formula & symmetry & system & theory & remark & result \\
\hline
Si$_2$CN$_4$ & Aea2 & Ir-on-Si substitution ($\mathrm{Ir_{Si}}$), for atomic reservoirs at Δμ(Ir) = 0 eV and Δμ(Si) = -2.98 eV, zero being the pure element & r2SCAN with HSE06 band edges & the host itself is unstable; the chemical potentials are unsure; not checked against measurements & charge-state +2 formation energy (E$_F$ at the VB maximum) 2.68 eV; charge-state +1 formation energy (E$_F$ at the VB maximum) 2.88 eV; charge-state 0 formation energy (E$_F$ at the VB maximum) 4.42 eV; charge-state -1 formation energy (E$_F$ at the VB maximum) 7.16 eV; charge-state -2 formation energy (E$_F$ at the VB maximum) 11.34 eV; defect formation enthalpy with the Fermi energy at midgap 4.27 eV \\
bulk solid phase of La$_2$O$_3$ & P-3m1 & etch reaction 1/2 La2O3(s) + 3 CH3COOH(g) → La(CH3COO)3(g) + 1.5 H2O(g) & HSE06-D3(BJ)//r2SCAN+rVV10 & only r2SCAN+rVV10 has a lab check's verdict & overall reaction energy per removed atom 0.29 eV \\
amorphous HfO2 on monolayer WS2 & - & Hf atom (bonded to 6 O at 2.02 to 2.46 Å; 2.1 Å from the defect's centre; 2.0 Å into the amorphous HfO2 from the interface) at an O dangling bond (backed by one Hf) (charge -1; 2.0 Å into the amorphous HfO2 from the interface) in a stack & r2SCAN ΔSCF on HSE06+D3(BJ) geometries & atoms' shifts narrowly missed their lab check; one small model of the interface; the frozen core made Hf's shifts 21% too large in test molecules & defect-induced shift in the Hf 4f binding energy of the same atom -0.19 eV \\
amorphous In-Ga oxide (In:Ga = 1:5) & - & Ga atom (bonded to 4 O; 3.51 Å from the defect) at an O vacancy (charge 0; the missing O was bonded to 1 In and 2 Ga; nearest metals Ga at 1.4 Å, In at 1.7 Å, Ga at 2.6 Å, Ga at 3.5 Å and Ga at 3.5 Å) & DFT (r2SCAN) & such values missed their lab check; a learned potential made the glass; includes a lasting rearrangement of the glass & ⁷¹Ga NMR quadrupolar coupling parameter C_Q 16.5 MHz; EFG asymmetry parameter η 0.87 \\